- Ge2ZrSiO6 (No. 25): MACE-MPA-0 (machine-learned potential) lowest zone-center optical phonon frequency (negative if imaginary) -257.6 cm-1
- MoRuN (molybdenum ruthenium nitride) (No. 119): r2SCAN meta-GGA mean atomic volume 12 Å3/atom
- AlP (aluminum phosphide) (No. 194): DFT-LDA (remark: without LO-TO splitting) ω_max(Γ) 545 cm-1
- Ni3Zn2Al intermetallic (No. 123), +1.2% uniaxial strain along [110]: GGA-PBE N(E) within ~0.2 eV of EF 0.521 states/eV per atom, E_strain 0.685 meV per atom, uniaxial normal stress (compression negative) 0.651 GPa
- NbTi3O8 (niobium titanium oxide) (No. 12), -1.2% biaxial strain in the (001) plane: PET-MAD-S 1.6 (machine-learned potential) mean atomic volume 11 Å3/atom
- Pb3HfTi2O9 (lead hafnium titanium oxide) (No. 65): GGA-PBEsol formation energy -2.5 eV per atom
- Cs2SnCoO3 (cesium tin cobalt oxide) (No. 62): r2SCAN meta-GGA total magnetic moment per atom 0.4 μB per atom
- CoNi2Si (cobalt nickel silicide) (No. 225): GGA-PBEsol (remark: without LO-TO splitting) ω_max(Γ) 299 cm-1
- PbBaZr2O6 (lead barium zirconium oxide) (No. 123), -2% uniaxial strain along [100]: r2SCAN meta-GGA E_strain 5.661 meV per atom, uniaxial normal stress (compression negative) -6.117 GPa
- NbW2MoS8 (niobium tungsten molybdenum sulfide) (No. 25), +1% biaxial strain in the (010) plane: DFT-LDA N(E) within ~0.4 eV of EF 0.234 states/eV per atom, E_strain 3.129 meV per atom, mean biaxial stress (tension positive) 2.857 GPa
- SnGe3 (tin germanide) (No. 187): GGA-PBEsol a-axis lattice constant 4.165 angstrom, lattice parameter c 13.69 angstrom, density ρ 5.438 g/cm3, avg. NN distance rNN 2.498 angstrom
- Zn2HfSnO6 (zinc hafnium tin oxide) (No. 146), -1.5% uniaxial strain along [0001]: GGA-PBE E_strain 1.603 meV per atom, uniaxial normal stress (compression negative) -2.676 GPa, harmonic mean of the directional hole effective masses 4.746 m0